First-principles data

PET-OMat-S (machine-learned potential) predicts that Y2C3N6 (space group C2/m) has a G$_{Hill}$ of 44.95 GPa, an E$_{VRH}$ of 117.0 GPa and a VRH Poisson's ratio of 0.301. SevenNet-l3i5 (machine-learned potential) gives LaV6Sn6 (space group P6/mmm) a G$_{Hill}$ of 52.19 GPa, an E$_{VRH}$ of 137.0 GPa, a stiffness matrix element C11 of 181.7 GPa, a stiffness matrix element C12 of 94.57 GPa, a stiffness matrix element C13 of 73.28 GPa and a stiffness matrix element C33 of 253.0 GPa. PET-OMat-S (machine-learned potential) predicts that MgHfZn2 (space group Fm-3m) has a G$_{Hill}$ of 40.88 GPa, an E$_{VRH}$ of 105.2 GPa, a stiffness matrix element C11 of 113.4 GPa, a stiffness matrix element C12 of 67.02 GPa, a stiffness matrix element C44 of 59.75 GPa and a VRH Poisson's ratio of 0.287. SevenNet-l3i5 (machine-learned potential) gives KLiCdO2 (space group C2/m) a G$_{Hill}$ of 19.10 GPa, an E$_{VRH}$ of 50.53 GPa, a maximum zone-centre phonon frequency ω$_{max}$ of the modelled cell of 487.5 cm^-1, a VRH Poisson's ratio of 0.323, an aggregate compressional wave velocity V$_P$ of 4.318 km s⁻¹ and a v$_t$ (polycrystal) of 2.207 km s⁻¹. DFT (PBEsol) predicts that tetragonal RbBrF (space group I4/mmm, tetragonal) has a G$_{Hill}$ of 8.55 GPa, an E$_{VRH}$ of 22.64 GPa, a stiffness matrix element C11 of 31.36 GPa, a stiffness matrix element C12 of 12.60 GPa, a stiffness matrix element C13 of 12.11 GPa and a stiffness matrix element C33 of 66.63 GPa. PET-OMAD-S (machine-learned potential) predicts that trigonal BaZn$_2$Sb$_2$ (space group P$\bar{3}$m1, trigonal) has a G$_{Hill}$ of 8.25 GPa, an E$_{VRH}$ of 23.37 GPa, a stiffness matrix element C11 of 80.97 GPa, a stiffness matrix element C12 of 25.13 GPa, a stiffness matrix element C13 of 32.92 GPa and a stiffness matrix element C33 of 72.44 GPa. r2SCAN meta-GGA gives monoclinic Rb8SeSTe2 (space group P2/m) a G$_{Hill}$ of 5.89 GPa, an E$_{VRH}$ of 15.53 GPa, a ΔH$_{mix}$ relative to Rb$_4$SeTe (R$\bar{3}$m) and Rb$_4$STe (R$\bar{3}$m) of 0.584 meV atom⁻¹, a VRH Poisson's ratio of 0.318, an aggregate compressional wave velocity V$_P$ of 2.661 km s⁻¹ and a v$_t$ (polycrystal) of 1.375 km s⁻¹. MACE-MPA-0 (machine-learned potential) gives hexagonal Ba$_2$LaAg$_6$ (space group P6/mmm, hexagonal) a G$_{Hill}$ of 13.64 GPa, an E$_{VRH}$ of 36.11 GPa, a stiffness matrix element C11 of 62.99 GPa, a stiffness matrix element C12 of 37.05 GPa, a stiffness matrix element C13 of 22.50 GPa and a stiffness matrix element C33 of 36.67 GPa. MACE-MPA-0 (machine-learned potential) gives trigonal MoCoNi (space group P3m1, trigonal) a G$_{Hill}$ of 43.94 GPa, an E$_{VRH}$ of 122.8 GPa, a stiffness matrix element C11 of 298.9 GPa, a stiffness matrix element C12 of 195.5 GPa, a stiffness matrix element C13 of 117.2 GPa and a stiffness matrix element C33 of 348.6 GPa. SevenNet-l3i5 (machine-learned potential) predicts that rhombohedral ordered Ba$_2$Si$_{0.5}$Ge$_{0.5}$ (space group R$\bar{3}$m, rhombohedral) has a G$_{Hill}$ of 7.08 GPa, an E$_{VRH}$ of 19.16 GPa, a stiffness matrix element C11 of 30.46 GPa, a stiffness matrix element C12 of 15.12 GPa, a stiffness matrix element C13 of 18.95 GPa and a stiffness matrix element C33 of 27.86 GPa. PET-OMat-S (machine-learned potential) gives trigonal WMoCr (space group P3m1, trigonal) a G$_{Hill}$ of 117.5 GPa, an E$_{VRH}$ of 305.8 GPa, a stiffness matrix element C11 of 404.3 GPa, a stiffness matrix element C12 of 176.3 GPa, a stiffness matrix element C13 of 186.8 GPa and a stiffness matrix element C33 of 399.7 GPa. MEAM (force field) predicts that Mn2Fe10CoNi (space group Amm2) has a G$_{Hill}$ of 48.33 GPa, an E$_{VRH}$ of 132.5 GPa, a maximum zone-centre phonon frequency ω$_{max}$ of the modelled cell of 267.8 cm^-1, a VRH Poisson's ratio of 0.371, an aggregate compressional wave velocity V$_P$ of 5.461 km s⁻¹ and a v$_t$ (polycrystal) of 2.472 km s⁻¹. optPBE-vdW predicts that monoclinic In$_3$Ga$_3$P$_2$As$_4$ (space group Pm, monoclinic) has a G$_{Hill}$ of 30.68 GPa, an E$_{VRH}$ of 77.67 GPa, a maximum zone-centre phonon frequency ω$_{max}$ of the modelled cell of 312.5 cm^-1, a VRH Poisson's ratio of 0.266, a hardness (Vickers, empirical estimate) of 4.633 GPa and an aggregate compressional wave velocity V$_P$ of 4.436 km s⁻¹. PET-MAD-S 1.6 (machine-learned potential) predicts that Ge2Mg2Se3Te (space group Cm) has a G$_{Hill}$ of 26.48 GPa, an E$_{VRH}$ of 65.61 GPa, a maximum zone-centre phonon frequency ω$_{max}$ of the modelled cell of 254.9 cm^-1, a VRH Poisson's ratio of 0.239, an aggregate compressional wave velocity V$_P$ of 3.968 km s⁻¹ and a v$_t$ (polycrystal) of 2.325 km s⁻¹. DFT (PBEsol) gives orthorhombic CdHg$_2$S$_3$ (space group Cmc2$_1$, orthorhombic) a G$_{Hill}$ of 15.96 GPa, an E$_{VRH}$ of 43.99 GPa, a VRH Poisson's ratio of 0.378, an aggregate compressional wave velocity V$_P$ of 3.494 km s⁻¹, a v$_t$ (polycrystal) of 1.546 km s⁻¹ and an elastic Debye temperature θ$_D$ of 177.0 K. MACE-MPA-0+D3(BJ) (machine-learned potential) gives SnGeSi2O8 (space group P1) a G$_{Hill}$ of 14.99 GPa, an E$_{VRH}$ of 33.97 GPa, a maximum zone-centre phonon frequency ω$_{max}$ of the modelled cell of 1089 cm^-1, a ΔH$_{mix}$ relative to GeSiO$_4$ (Cc) and SnSiO$_4$ (Cc) of 3.199 meV atom⁻¹, a VRH Poisson's ratio of 0.133 and an aggregate compressional wave velocity V$_P$ of 3.278 km s⁻¹. MACE-MPA-0 (machine-learned potential) predicts that cubic NiBi$_2$ (space group Pa$\bar{3}$, cubic) has a G$_{Hill}$ of 21.58 GPa, an E$_{VRH}$ of 57.96 GPa, a stiffness matrix element C11 of 96.20 GPa, a stiffness matrix element C12 of 44.02 GPa, a stiffness matrix element C44 of 19.01 GPa and a VRH Poisson's ratio of 0.343. DFT (PBEsol) predicts that monoclinic ordered AlP$_{0.625}$As$_{0.375}$ (space group Cm, monoclinic) has a G$_{Hill}$ of 41.70 GPa, an E$_{VRH}$ of 106.8 GPa, a VRH Poisson's ratio of 0.281 and a hardness (Vickers, empirical estimate) of 6.296 GPa. PET-MAD-S 1.6+D3(BJ) (machine-learned potential) predicts that tetragonal magnesium sulfide (space group P4$_2$/mnm, tetragonal) has a G$_{Hill}$ of 14.39 GPa, an E$_{VRH}$ of 39.65 GPa, a stiffness matrix element C11 of 58.79 GPa, a stiffness matrix element C12 of 46.08 GPa, a stiffness matrix element C13 of 49.44 GPa and a stiffness matrix element C33 of 96.73 GPa. MACE-MPA-0 (machine-learned potential) gives tetragonal PdNi$_4$Cu$_4$ (space group I4/mmm, tetragonal) a G$_{Hill}$ of 65.89 GPa, an E$_{VRH}$ of 173.7 GPa, a stiffness matrix element C11 of 264.2 GPa, a stiffness matrix element C12 of 78.89 GPa, a stiffness matrix element C13 of 137.6 GPa and a stiffness matrix element C33 of 195.8 GPa. PET-OMat-S (machine-learned potential) predicts that Ba5SnS6 (space group C2/m) has a G$_{Hill}$ of 23.96 GPa, an E$_{VRH}$ of 60.20 GPa, a VRH Poisson's ratio of 0.256, an aggregate compressional wave velocity V$_P$ of 4.132 km s⁻¹, a v$_t$ (polycrystal) of 2.366 km s⁻¹ and an elastic Debye temperature θ$_D$ of 245.9 K. PET-OMat-S (machine-learned potential) predicts that trigonal ZrNbCGe (space group P$\bar{3}$m1, trigonal) has a G$_{Hill}$ of 109.1 GPa, an E$_{VRH}$ of 269.0 GPa, a stiffness matrix element C11 of 282.2 GPa, a stiffness matrix element C12 of 102.8 GPa, a stiffness matrix element C13 of 105.1 GPa and a stiffness matrix element C33 of 325.5 GPa. PET-OMat-S (machine-learned potential) predicts that tetragonal IrCoGe$_2$ (space group P4/mmm, tetragonal) has a G$_{Hill}$ of 29.51 GPa, an E$_{VRH}$ of 83.29 GPa, a stiffness matrix element C11 of 248.7 GPa, a stiffness matrix element C12 of 81.48 GPa, a stiffness matrix element C13 of 133.5 GPa and a stiffness matrix element C33 of 218.7 GPa. SevenNet-l3i5 (machine-learned potential) gives rhombohedral K$_2$SrSnBr$_6$ (space group R3, rhombohedral) a G$_{Hill}$ of 5.83 GPa, an E$_{VRH}$ of 15.71 GPa, a stiffness matrix element C11 of 25.72 GPa, a stiffness matrix element C12 of 15.04 GPa, a stiffness matrix element C13 of 13.57 GPa and a stiffness matrix element C33 of 19.52 GPa. HSE06 hybrid DFT gives rhombohedral GaAl$_3$As$_3$Bi (space group R3m, rhombohedral) a G$_{Hill}$ of 39.07 GPa, an E$_{VRH}$ of 97.73 GPa, a stiffness matrix element C11 of 123.6 GPa, a stiffness matrix element C12 of 39.27 GPa, a stiffness matrix element C13 of 32.82 GPa and a stiffness matrix element C33 of 131.3 GPa. PET-OMat-S (machine-learned potential) predicts that monoclinic Rh$_2$Pt$_4$In$_5$Sn$_3$ (space group Pm, monoclinic) has a G$_{Hill}$ of 26.96 GPa, an E$_{VRH}$ of 74.15 GPa, a maximum zone-centre phonon frequency ω$_{max}$ of the modelled cell of 184.6 cm^-1, a ΔH$_{mix}$ relative to RhPt$_2$Sn$_4$ (R$\bar{3}$m) and RhPt$_2$In$_4$ (R$\bar{3}$m) of 2.939 meV atom⁻¹, a VRH Poisson's ratio of 0.375 and an aggregate compressional wave velocity V$_P$ of 3.578 km s⁻¹. PET-OMat-S (machine-learned potential) gives tetragonal MnGaAl$_2$ (space group I4/mmm, tetragonal) a G$_{Hill}$ of 68.95 GPa, an E$_{VRH}$ of 170.4 GPa, a stiffness matrix element C11 of 206.7 GPa, a stiffness matrix element C12 of 91.22 GPa, a stiffness matrix element C13 of 36.93 GPa and a stiffness matrix element C33 of 226.7 GPa. MACE-MPA-0 (machine-learned potential) gives rhombohedral BaMgSeSO$_8$ (space group R3, rhombohedral) a G$_{Hill}$ of 28.43 GPa, an E$_{VRH}$ of 70.90 GPa, a maximum zone-centre phonon frequency ω$_{max}$ of the modelled cell of 1052 cm^-1, a ΔH$_{mix}$ relative to BaMgS$_2$O$_8$ (R$\bar{3}$) and BaMgSe$_2$O$_8$ (R$\bar{3}$) of 4.634 meV atom⁻¹, a VRH Poisson's ratio of 0.247 and an aggregate compressional wave velocity V$_P$ of 4.601 km s⁻¹. PET-MAD-S 1.6 (machine-learned potential) gives tetragonal ordered BeSe$_{0.5}$Te$_{0.5}$ (space group I$\bar{4}$2d, tetragonal) a G$_{Hill}$ of 46.82 GPa, an E$_{VRH}$ of 113.1 GPa, a stiffness matrix element C11 of 108.8 GPa, a stiffness matrix element C12 of 41.69 GPa, a stiffness matrix element C13 of 42.98 GPa and a stiffness matrix element C33 of 108.6 GPa. SevenNet-l3i5 (machine-learned potential) gives Nb5W4 (space group I4/mmm) a G$_{Hill}$ of 44.72 GPa, an E$_{VRH}$ of 125.2 GPa, a stiffness matrix element C11 of 269.5 GPa, a stiffness matrix element C12 of 171.0 GPa, a stiffness matrix element C13 of 180.4 GPa and a stiffness matrix element C33 of 282.6 GPa. PET-MAD-S 1.6 (machine-learned potential) predicts that Ag5Al2 (space group I4/mmm) has a G$_{Hill}$ of 26.70 GPa, an E$_{VRH}$ of 72.52 GPa, a stiffness matrix element C11 of 114.8 GPa, a stiffness matrix element C12 of 64.84 GPa, a stiffness matrix element C13 of 80.36 GPa and a stiffness matrix element C33 of 87.99 GPa. MACE-MPA-0 (machine-learned potential) gives V5W2Cr (space group I4/mmm) a G$_{Hill}$ of 60.42 GPa, an E$_{VRH}$ of 167.8 GPa, a stiffness matrix element C11 of 331.1 GPa, a stiffness matrix element C12 of 246.5 GPa, a stiffness matrix element C13 of 179.6 GPa and a stiffness matrix element C33 of 378.3 GPa.